Calculated properties

- Zn₃Hg₂Te₅ (I4̄m2, tetragonal), under biaxial strain of -3% in the (001) plane: SevenNet-l3i5 (machine-learned potential) ΔE vs. the undeformed cell 7.726 meV per atom, average in-plane stress (tensile positive) -1.289 GPa
- Ag2Al (Cmmm), -1% uniaxial strain along [010]: EAM (force field) (remark: doubtful: it relaxed to a cell whose proportions differ from the given one's by over 8%) volume 17 A^3/atom